At the r2SCAN on HSE06 geometries level, the N–C complex (N_i–C_Si) in c-Si (charge 0, spin 1/2, about C1 symmetry, nucleus: C with 4 Si at 1.91 to 2.01 Å, part of the defect, 1.91 Å from the atom with the most spin) shows a net spin on the atom (in its Voronoi cell) of 0.032 electrons. At the DD-PBE0 on HSE06 geometries level, the H–Cl complex (H_i–Cl_C) in 4H-SiC (space group P63mc, hexagonal) (4H polytype, charge -1, spin 1/2, on the hexagonal site of C, about C1 symmetry, nucleus: Si with 3 C at 1.83 to 1.84 Å, 1 Cl at 2.47 Å and 2 Si at 2.64 Å, with the most spin) shows a net spin on the atom (in its Voronoi cell) of 0.294 electrons. According to DFT-HSE06, C on O's site in monoclinic HfO2 (space group P21/c) (charge +3, spin 1/2, on the O site with 3 Hf at a mean 2.08 Å, about C1 symmetry, nucleus: Hf with 6 O at 2.02 to 2.28 Å and 1 C at 2.45 Å, 2.45 Å from the atom with the most spin) has a net spin on the atom (in its Voronoi cell) of 0.050 electrons, a net s spin on the atom (in its PAW sphere) of 0.002 electrons, a net p spin on the atom (in its PAW sphere) of 0.004 electrons and a net d spin on the atom (in its PAW sphere) of 0.039 electrons. According to DD-PBE0 on HSE06 geometries, Au on Si's site in α-quartz SiO2 (space group P3221) (charge 0, spin 1/2, about C1 symmetry, nucleus: Si with 4 O at 1.60 to 1.65 Å, 1.65 Å from the atom with the most spin) has a net spin on the atom (in its Voronoi cell) of -0.005 electrons. According to r2SCAN on HSE06 geometries, the C–C complex (C_Si–C_N) in β-Si3N4 (charge +2, spin 1/2, on the N site with 3 Si at a mean 1.73 Å, about Cs symmetry, nucleus: C with 2 N at 1.36 Å and 1 C at 1.47 Å, part of the defect, 1.47 Å from the atom with the most spin) has a net spin on the atom (in its Voronoi cell) of -0.006 electrons. According to DFT-HSE06, a La monovacancy (V_La) in A-type La2O3 (charge -2, spin 1/2, about Cs symmetry, nucleus: La with 7 O at 2.31 to 2.79 Å, 2.73 Å from the atom with the most spin, mean of 2 alike) (remark: this charge is never the stable one; the state is in doubt) has a net spin on the atom (in its Voronoi cell) of 0.000 electrons, a net p spin on the atom (in its PAW sphere) of 0.002 electrons and a net d spin on the atom (in its PAW sphere) of -0.002 electrons.